Simulation summary

rVV10 gives Au2Tl2I3Br5 [P1] (-1.5% biaxial strain in the (001) plane) a lowest optical phonon at the zone centre (negative if imaginary) of 22.48 cm⁻¹.